First-principles data

SrYRu₂Si₂ (P4mm, tetragonal)
functional: PET-OMat-S (machine-learned potential)
remark: without LO-TO splitting
highest phonon wavenumber at q = 0 (without LO–TO splitting): 352 cm⁻¹